DFT results

1. bare InAs film surface, (110) orientation, reaction WF6 → WF5* + F* (dissociative adsorption), lateral cell area of 1.57 nm²: r2SCAN+rVV10 R(W-As) in the transition-state geometry, new bond 2.56 Å, R(F-In) in the transition-state geometry, new bond 2.02 Å, d(W–F) at the TS (bond cleaved) 3.08 Å, lower bound on the imaginary frequency of the transition state 86 1/cm